Task: estimate the r2SCAN result for Zn8LaCa3 (R3m).
Answer: Im ε_inter at ħω = 0.5 eV 99, Im ε_inter at ħω = 0.75 eV 60, Im ε_inter at ħω = 1 eV 48, Im ε_inter at ħω = 1.25 eV 46, Im ε_inter at ħω = 1.5 eV 32 and Im ε_inter at ħω = 2 eV 12

Q: What does r2SCAN give for ErNiAl2 (Cmcm)?
A: The first-neighbor distance r(Ni–Al) is 2.44 angstrom and the first-neighbor distance r(Er–Ni) is 2.78 angstrom.

Q: What does r2SCAN give for AgMgSb (I-4c2)?
A: The me* is 0.40 m_e.

Q: What does r2SCAN give for AuPdBa2 (Fm-3m)?
A: The Im ε_inter at ħω = 3 eV is 9.5 and the Im ε_inter at ħω = 5 eV is 7.4.